According to DFT-PBEsol, K2NaLaF6 [P4/mbm] has a mean atomic volume of 18.3 Å³/atom.